We ran DFT-r2SCAN on Ba2Se3 (I41md, tetragonal) and found that its ΔEf is -1.9 eV per atom.
We ran MACE-MPA-0 (machine-learned potential) on NaAlTe2 (R-3m) and found that its ΔEf is -0.6 eV per atom.
We ran MACE-MPA-0 (machine-learned potential) on B2CuMo2 (Immm, orthorhombic) and found that its ΔEf is -0.3 eV per atom.
We ran DFT-r2SCAN on CCuIrY2 (P4/mmm, tetragonal) and found that its ΔEf is -0.6 eV per atom.